DFT results

1. rhombohedral LaNi2Si (#166), [0001], [11-20] shear strain component = +2.25%: PBEsol electronic density of states near the Fermi level (within about 0.2 eV) 0.708 states/eV per atom, mean Fermi velocity ⟨vF⟩ 4.211 10⁵ m/s, strain energy 0.323 meV/atom, shear stress component 0.298 GPa
2. hexagonal BaP2 (#191): PBE electronic density of states near the Fermi level (within about 0.2 eV) 0.463 states/eV per atom
3. rhombohedral PbSiGe2 (#160), in the SnSiGe2 lattice: PBEsol electronic density of states near the Fermi level (within about 0.2 eV) 0.142 states/eV per atom
4. trigonal ordered FeSe0.5Te0.5 (#164): SCAN (remark: doubtful) electronic density of states near the Fermi level (within about 0.2 eV) 0.882 states/eV per atom
5. orthorhombic NbMo (#65): PBEsol electronic density of states near the Fermi level (within about 0.2 eV) 0.616 states/eV per atom, mean Fermi velocity ⟨vF⟩ 7.808 10⁵ m/s, relative total energy (Cmm2 phase taken as zero) -14.34 meV/atom
6. TaWCr2P4 (Amm2), at 9 GPa: r²SCAN electronic density of states near the Fermi level (within about 0.2 eV) 0.368 states/eV per atom
7. trigonal Nb2CN (#156), -3% axial strain in the [1-100] direction: PBE electronic density of states near the Fermi level (within about 0.2 eV) 0.651 states/eV per atom, strain energy 3.351 meV/atom, stress along the uniaxial loading direction (positive for tension) -3.137 GPa
8. K2MoCl6 (Fm-3m): revPBE electronic density of states near the Fermi level (within about 0.2 eV) 0.574 states/eV per atom, spin polarization near EF 100 %, largest local spin magnetic moment μ_spin 1.462 Bohr magnetons
9. TiGePTe2, two-dimensional structure, under an in-plane biaxial strain of +1%: PBEsol electronic density of states near the Fermi level (within about 0.2 eV) 0.435 states/eV per atom, strain energy 1.296 meV/atom, average in-plane stress (tensile positive) 1.011 N/m
10. body-centered cubic aluminum: rev-vdW-DF2 electronic density of states near the Fermi level (within about 0.2 eV) 0.426 states/eV per atom, mean Fermi velocity ⟨vF⟩ 16.40 10⁵ m/s
11. hexagonal HfRhGe (#189): PBEsol electronic density of states near the Fermi level (within about 0.2 eV) 0.653 states/eV per atom
12. hexagonal TaCrAlC (#186): PBEsol electronic density of states near the Fermi level (within about 0.2 eV) 0.545 states/eV per atom
13. trigonal NbWS3Se (#156), biaxially strained by -0.8% in the (0001) plane: LDA electronic density of states near the Fermi level (within about 0.2 eV) 0.438 states/eV per atom
14. PdSn4 (Ccce): SCAN (remark: doubtful) electronic density of states near the Fermi level (within about 0.2 eV) 0.316 states/eV per atom
15. monoclinic Co3PdGe4 (#6): r²SCAN electronic density of states near the Fermi level (within about 0.2 eV) 0.375 states/eV per atom
16. monoclinic Ba2Ti2N3F3 (#8): PBE electronic density of states near the Fermi level (within about 0.2 eV) 0.258 states/eV per atom
17. orthorhombic ordered W0.5Mo0.5 (#65): revPBE electronic density of states near the Fermi level (within about 0.2 eV) 0.532 states/eV per atom, arithmetic mean of the Voigt and Reuss shear moduli 131.0 GPa, E_VRH 340.4 GPa, energy per atom referenced to the CsCl-type structure 7.65 meV/atom
18. orthorhombic LaMnFe (#74): PBE electronic density of states near the Fermi level (within about 0.2 eV) 1.129 states/eV per atom, spin polarization near EF -26.35 %, largest local spin magnetic moment μ_spin 2.530 Bohr magnetons
19. B20 MnSi (P213), -2.25% biaxial strain in the (001) plane, other dimensions held: LDA electronic density of states near the Fermi level (within about 0.2 eV) 1.002 states/eV per atom, spin polarization near EF -3.36 %, largest local spin magnetic moment μ_spin 0.432 Bohr magnetons; vs experiment: unstrained MnSi (B20, P213): ordered moment 0.4 μB (for Mn, approximate, low-temperature helical phase)
20. NiAs-type nickel(II) sulfide: TPSS electronic density of states near the Fermi level (within about 0.2 eV) 0.614 states/eV per atom, mean Fermi velocity ⟨vF⟩ 3.566 10⁵ m/s
21. Cu2Pt (Immm): PBE electronic density of states near the Fermi level (within about 0.2 eV) 0.397 states/eV per atom, mean Fermi velocity ⟨vF⟩ 6.690 10⁵ m/s
22. hexagonal WPtS4 (#187): rev-vdW-DF2 electronic density of states near the Fermi level (within about 0.2 eV) 0.506 states/eV per atom
23. monoclinic HfTi2NiSi4 (#6), biaxially strained by -2% in the (010) plane: PBEsol electronic density of states near the Fermi level (within about 0.2 eV) 0.516 states/eV per atom, strain energy 8.896 meV/atom, mean in-plane stress (negative in compression) -4.964 GPa
24. Te (Pm-3m), at 2 GPa: LDA electronic density of states near the Fermi level (within about 0.2 eV) 0.526 states/eV per atom, mean Fermi velocity ⟨vF⟩ 16.46 10⁵ m/s
25. FeB-type YNi, biaxially strained by +1.5% in the (100) plane: PBEsol electronic density of states near the Fermi level (within about 0.2 eV) 0.755 states/eV per atom, strain energy 2.952 meV/atom, mean in-plane stress (negative in compression) 1.588 GPa
26. trigonal ordered Ge1.5Si0.5C (#156), pressurized to 1 GPa: rVV10 electronic density of states near the Fermi level (within about 0.2 eV) 0.304 states/eV per atom
27. hcp Ru (P63/mmc): r²SCAN electronic density of states near the Fermi level (within about 0.2 eV) 0.757 states/eV per atom, mean Fermi velocity ⟨vF⟩ 7.137 10⁵ m/s, melting point 2488 K; vs experiment: melting point 2334 °C (hexagonal)
28. monoclinic NbW2SiGe5 (#8): PBEsol electronic density of states near the Fermi level (within about 0.2 eV) 0.315 states/eV per atom
29. tetragonal Co2FeCd (#123): PBEsol electronic density of states near the Fermi level (within about 0.2 eV) 0.883 states/eV per atom, mean Fermi velocity ⟨vF⟩ 2.516 10⁵ m/s, spin polarization near EF -47.03 %, largest local spin magnetic moment μ_spin 2.592 Bohr magnetons
30. tetragonal La2AlNiO6 (#123), biaxially strained by -1% in the (001) plane: r²SCAN electronic density of states near the Fermi level (within about 0.2 eV) 0.116 states/eV per atom, spin polarization near EF -4.64 %
31. tetragonal W4N3 (#139), pressurized to 4 GPa: SCAN electronic density of states near the Fermi level (within about 0.2 eV) 0.681 states/eV per atom
32. PbHfNSb (P3m1): PBEsol electronic density of states near the Fermi level (within about 0.2 eV) 0.424 states/eV per atom, mean Fermi velocity ⟨vF⟩ 8.202 10⁵ m/s